Compound; Space group; Case; Functional; Remark; Isotropic ¹¹⁵In hyperfine coupling a [MHz]; Axial ¹¹⁵In hyperfine coupling b (A∥ = a + 2b) [MHz]
bixbyite In2O3; Ia-3; Co on In's site, charge -1, spin 3/2, on the In site with 6 O at a mean 2.19 Å, about C2 symmetry, nucleus: In with 6 O at 2.15 to 2.24 Å, 3.32 Å from the atom with the most spin, mean of 2 alike; DD-PBE0 on HSE06 geometries; "rough, as it's sensitive to the k-mesh; the isotropic part lacks core polarization"; -8.65; 0.35